Computed values

According to r²SCAN, an O atom (bonded to 1 In and 2 Ga; 2.85 Å from the defect) at an O vacancy holding two H (charge +2; as one H on metal and a hydroxyl; the missing O was bonded to 2 Ga and 2 Zn; nearest metals Ga at 1.8 Å, Ga at 1.9 Å, Zn at 2.6 Å, Zn at 3.4 Å and Zn at 3.6 Å) in reduced-density amorphous InGaZnO4 (ρ = 5.24 g cm⁻³) (remark: not checked against measurements; a learned potential made the glass; includes a lasting rearrangement of the glass; without the cell's charged background, about 0.2 eV higher per unit of positive charge; with the core hole its sign may differ) has an initial-state O 1s core-level shift (CLS) from the mean O binding energy in the defect-free film of 0.34 eV and an initial-state O 1s core-level binding energy shift relative to the same atom in the defect-free structure of -0.13 eV.
At the r²SCAN level, an O atom (of a hydroxyl; neighbours In at 2.20 Å (which has 4 O), In at 2.50 Å (6 O), In at 2.52 Å (6 O); H at 0.993 Å; 0.99 Å from the defect) at interstitial H (charge -1; as a hydroxyl; nearest metals In at 2.3 Å, In at 2.6 Å, In at 2.7 Å, In at 2.8 Å and In at 3.0 Å) in a-In2O3 (remark: not checked against measurements; a learned potential made the glass; it may ionize in a larger cell; metals trap two of the electrons, and in HSE06 such forms are almost never as stable as charge +1; includes a lasting rearrangement of the glass; without the cell's charged background, about 0.2 eV higher per unit of positive charge; with the core hole its sign may differ) shows an initial-state O 1s core-level shift (CLS) from the mean O binding energy in the defect-free film of 0.52 eV and an initial-state O 1s core-level binding energy shift relative to the same atom in the defect-free structure of 0.47 eV.